Computed values

Task: estimate the DFT-r2SCAN result for Hf4C3N (R-3m).
Answer: bulk modulus K 252 GPa